First-principles data

When the gas-phase dissociation Ti(OiPr)⁻ → Ti⁻ + OiPr is calculated with ωB97M-V//ωB97X-D3(BJ) (remark: not checked against measurements), the dissociation energy at 0 K is 4.61 eV. We ran ωB97M-V//ωB97X-D3(BJ) on the gas-phase dissociation Y(OMe)⁺ → Y + OCH3⁺ (rearranged) (remark: not checked against measurements; an atom's spin-orbit lowering may be too small) and found that its dissociation energy at 0 K is 6.19 eV. When the gas-phase dissociation of the loosely bound NClBr⁻ complex into NCl⁻ and Br is calculated with ωB97M-V//ωB97X-D3(BJ) (remark: not checked against measurements), the dissociation energy at 0 K is 2.97 eV. When the gas-phase dissociation GeCl3(OAc)⁻ → GeCl2(OAc) + Cl⁻ is calculated with ωB97M-V//ωB97X-D3(BJ) (remark: not checked against measurements), the dissociation energy at 0 K is 2.02 eV. We ran ωB97M-V//ωB97X-D3(BJ) on the gas-phase dissociation SnH2(NH3)⁻ (in loosely held pieces) → SnH(NH3)⁻ (as loosely held pieces) + H (remark: not checked against measurements) and found that its dissociation energy at 0 K is 2.66 eV. When the gas-phase dissociation GaCl(OH2)⁻ (in loosely held pieces) → Ga(OH2)⁻ (as loosely held pieces) + Cl is calculated with ωB97M-V//ωB97X-D3(BJ) (remark: not checked against measurements), the dissociation energy at 0 K is 4.79 eV. We ran ωB97M-V//ωB97X-D3(BJ) on the gas-phase dissociation SiMe3(vinyl)⁺ → SiMe3 + C2H3⁺ (remark: not checked against measurements) and found that its dissociation energy at 0 K is 3.73 eV. We ran ωB97M-V//ωB97X-D3(BJ) on the gas-phase dissociation CHCl=CHCl⁺ → CHClCH⁺ (rearranged) + Cl (parent molecule: (Z)-1,2-dichloroethylene) (remark: not checked against measurements; the ion is twisted about the double bond) and found that its dissociation energy at 0 K is 2.55 eV.